r2SCAN run on Ge2 Hf1 O8 Si1 (No. 156) finished: hole mass (harmonic mean over directions) = 1.880 m_e
LDA run on ordered Sn0.5Ge0.5 (No. 166), +3% biaxial strain parallel to (0001), zero out-of-plane strain (remark: doubtful: the k-mesh, or the interpolation on it, may be too coarse) finished: density of states within about 0.2 eV of the Fermi level = 0.070 states/eV per atom
PBEsol run on willemite-II silicon nitride (No. 220), at a pressure of 6 GPa finished: lattice constant a = 6.409 Å, density = 3.539 g/cm³, mean distance to the nearest neighbour = 1.736 Å, shortest distance from N to its first shell of neighbours = 1.736 Å, longest distance from N to its first shell of neighbours = 1.736 Å, change in volume = -2.193 %; vs measured: Si3N4 (phase not stated) at ambient pressure: density = 3.1 g/cm³ (bulk)
LDA run on lithium nitrate (LiNO3) (No. 167) finished: bulk modulus = 57 GPa; vs measured: bulk modulus = 40 GPa